{"formula": "polar orthorhombic (space group No. 29) Hf0.5Zr0.5O2 with Al on 6.25% of cation sites, compensating V_O on 1.56% and uncompensated V_O on 1.56% of O sites", "case": "fully relaxed, one Hf15Zr15Al2O62 special quasirandom structure (SQS), single-domain, x_1 along the long axis and x_3 along P, with P referenced to fluorite", "xc": "HSE06", "remark": "not checked against measurements", "piezoelectric coefficient e33 [C/m²]": -1.22, "piezoelectric coefficient e31 [C/m²]": -1.83, "piezoelectric coefficient e32 [C/m²]": -1.35, "piezoelectric coefficient e15 [C/m²]": -0.39, "piezoelectric coefficient e24 [C/m²]": 0.78}
{"formula": "noncentrosymmetric orthorhombic Pca2₁ polymorph of HfO2", "case": "stress-free, single domain, axis 1 the long one and 3 along the polarization as counted from fluorite", "xc": "r2SCAN", "remark": "not checked against measurements", "piezoelectric coefficient e33 [C/m²]": -1.27, "piezoelectric coefficient e31 [C/m²]": -1.81, "piezoelectric coefficient e32 [C/m²]": -1.45, "piezoelectric coefficient e15 [C/m²]": -0.29, "piezoelectric coefficient e24 [C/m²]": 0.63}
{"formula": "ZrO2:(Y,F) in the polar Pca2₁ phase, 12.5% cation-site Y and 6.25% anion-site F", "case": "fully relaxed, one Zr28Y4O60F4 special quasirandom structure (SQS), single-domain, x_1 along the long axis and x_3 along P, with P referenced to fluorite", "xc": "LDA", "remark": "not checked against measurements", "piezoelectric coefficient e33 [C/m²]": -1.47, "piezoelectric coefficient e31 [C/m²]": -0.87, "piezoelectric coefficient e32 [C/m²]": -1.34, "piezoelectric coefficient e15 [C/m²]": -0.10, "piezoelectric coefficient e24 [C/m²]": 0.71}
{"formula": "polar orthorhombic (space group No. 29) ZrO2 co-substituted with Gd (6.25% of cation sites) and Ti (3.12% of cation sites) plus compensating O-site vacancies (1.56% of O sites)", "case": "fully relaxed, one Zr29Gd2TiO63 special quasirandom structure (SQS), single-domain, x_1 along the long axis and x_3 along P, with P referenced to fluorite", "xc": "r²SCAN+rVV10", "remark": "not checked against measurements", "piezoelectric coefficient e33 [C/m²]": -1.45, "piezoelectric coefficient e31 [C/m²]": -1.57, "piezoelectric coefficient e32 [C/m²]": -1.78, "piezoelectric coefficient e15 [C/m²]": -0.18, "piezoelectric coefficient e24 [C/m²]": 0.78}
{"formula": "wurtzite Al0.75Sc0.25N in which Si replaces 4.17% of the cations and C replaces 4.17% of the anions", "case": "fully relaxed, single Al34Sc12Si2C2N46 SQS, single domain", "xc": "PBEsol", "remark": "not checked against measurements", "piezoelectric coefficient e33 [C/m²]": 2.54, "piezoelectric coefficient e31 [C/m²]": -0.77, "piezoelectric coefficient e15 [C/m²]": -0.26, "piezoelectric modulus e31,f of a laterally clamped film [C/m²]": -2.26}
{"formula": "wurtzite-structure AlN containing 8.33 at.% magnesium and 8.33 at.% silicon relative to total cations", "case": "fully relaxed, single Al40Mg4Si4N48 SQS, single domain", "xc": "r²SCAN+rVV10", "remark": "not checked against measurements", "piezoelectric coefficient e33 [C/m²]": 1.49, "piezoelectric coefficient e31 [C/m²]": -0.59, "piezoelectric coefficient e15 [C/m²]": -0.32, "piezoelectric modulus e31,f of a laterally clamped film [C/m²]": -1.02}
{"formula": "wurtzite GaN with Zn on 4.17% of the cation sites and Si on 4.17% of the cation sites", "case": "stress-free, one quasi-random Ga44Zn2Si2N48 cell, single domain", "xc": "PBEsol", "remark": "not checked against measurements", "piezoelectric coefficient e33 [C/m²]": 0.75, "piezoelectric coefficient e31 [C/m²]": -0.43, "piezoelectric coefficient e15 [C/m²]": -0.29, "piezoelectric modulus e31,f of a laterally clamped film [C/m²]": -0.62}
{"formula": "polar o-phase HfO2 with Zr replacing 50% of the cations plane by plane, in adjacent cation planes normal to its a axis", "case": "no applied stress, Hf16Zr16O64 model cell, single-domain crystal, axis convention: 1 the longest axis, 3 parallel to P on the fluorite-referenced branch", "xc": "PBEsol", "remark": "not checked against measurements", "piezoelectric coefficient e33 [C/m²]": -1.45, "piezoelectric coefficient e31 [C/m²]": -1.54, "piezoelectric coefficient e32 [C/m²]": -1.60, "piezoelectric coefficient e15 [C/m²]": -0.24, "piezoelectric coefficient e24 [C/m²]": 0.73}
{"formula": "Al0.67Sc0.33N (wurtzite), Y content 8.33% of cation sites", "case": "single-domain (0001) epitaxial film, -1% biaxial strain, alloy modeled by one Al28Sc16Y4N48 SQS", "xc": "r2SCAN", "remark": "not checked against measurements", "piezoelectric coefficient e33 [C/m²]": 2.20, "piezoelectric coefficient e31 [C/m²]": -0.70, "piezoelectric coefficient e15 [C/m²]": -0.34, "piezoelectric modulus e31,f of a laterally clamped film [C/m²]": -2.01}
{"formula": "AlN (wurtzite), In content 25% of cation sites", "case": "fully relaxed, single Al36In12N48 SQS, single domain", "xc": "HSE06", "remark": "not checked against measurements", "piezoelectric coefficient e33 [C/m²]": 1.34, "piezoelectric coefficient e31 [C/m²]": -0.59, "piezoelectric coefficient e15 [C/m²]": -0.37, "piezoelectric modulus e31,f of a laterally clamped film [C/m²]": -1.00}
{"formula": "cation-deficient wurtzite GaN with 4.17% of cation sites vacant to compensate O on 12.5% of anion sites", "case": "Ga46N42O6 periodic cell, no epitaxial constraint, relaxed lattice, free of domain walls", "xc": "PBEsol", "remark": "not checked against measurements", "piezoelectric coefficient e33 [C/m²]": 0.77, "piezoelectric coefficient e31 [C/m²]": -0.43, "piezoelectric coefficient e15 [C/m²]": -0.30, "piezoelectric modulus e31,f of a laterally clamped film [C/m²]": -0.62}
{"formula": "wurtzite polymorph of Al0.67Sc0.33N with 2.08 vacancies per 100 cation sites charge-balanced by 2.08 vacancies per 100 N sites", "case": "fully relaxed, single Al31Sc16N47 SQS, single domain", "xc": "PBEsol", "piezoelectric coefficient e33 [C/m²]": 2.86, "piezoelectric coefficient e31 [C/m²]": -0.69, "piezoelectric coefficient e15 [C/m²]": -0.21, "piezoelectric modulus e31,f of a laterally clamped film [C/m²]": -2.94}
{"formula": "B4-type AlN with 8.33% of its cation sites occupied by In, columnar dopant ordering along the c axis", "case": "Al44In4N48 periodic cell, no epitaxial constraint, relaxed lattice, free of domain walls", "xc": "PBEsol", "remark": "not checked against measurements", "piezoelectric coefficient e33 [C/m²]": 1.49, "piezoelectric coefficient e31 [C/m²]": -0.63, "piezoelectric coefficient e15 [C/m²]": -0.36, "piezoelectric modulus e31,f of a laterally clamped film [C/m²]": -1.07}
{"formula": "wurtzite Zn0.67Mg0.33O with S on 2.08% of the anion sites", "case": "stress-free, one quasi-random Zn32Mg16O47S cell, single domain", "xc": "PBEsol", "remark": "not checked against measurements", "piezoelectric coefficient e33 [C/m²]": 1.39, "piezoelectric coefficient e31 [C/m²]": -0.62, "piezoelectric coefficient e15 [C/m²]": -0.46, "piezoelectric modulus e31,f of a laterally clamped film [C/m²]": -1.37}
{"formula": "wurtzite-structure AlN containing 4.17 at.% gallium and 4.17 at.% yttrium relative to total cations", "case": "fully relaxed, single Al44Ga2Y2N48 SQS, single domain", "xc": "r²SCAN+rVV10", "remark": "not checked against measurements", "piezoelectric coefficient e33 [C/m²]": 1.55, "piezoelectric coefficient e31 [C/m²]": -0.61, "piezoelectric coefficient e15 [C/m²]": -0.35, "piezoelectric modulus e31,f of a laterally clamped film [C/m²]": -1.10}
{"formula": "polar orthorhombic (Pca21) HfO2 with Ti on 6.25% of the cation sites", "case": "(001) film at -3% biaxial strain, one quasi-random Hf30Ti2O64 cell, single domain, axis 1 the long one and 3 along the polarization as counted from fluorite", "xc": "LDA", "remark": "not checked against measurements", "piezoelectric coefficient e33 [C/m²]": -0.50, "piezoelectric coefficient e31 [C/m²]": -0.63, "piezoelectric coefficient e32 [C/m²]": -1.62, "piezoelectric coefficient e15 [C/m²]": 0.05, "piezoelectric coefficient e24 [C/m²]": 0.97}